First-principles data

cubic GaAs, Ir_Ga | r2SCAN meta-GGA | nearest-neighbour Ir–As distance, charge state +2 2.39 angstrom | Ir off-site displacement, q = +2 0.07 angstrom | nearest-neighbour Ir–As distance, charge state +1 2.39 angstrom | Ir off-site displacement, q = +1 0.03 angstrom | nearest-neighbour Ir–As distance, charge state 0 2.37 angstrom | Ir off-site displacement, q = 0 0.19 angstrom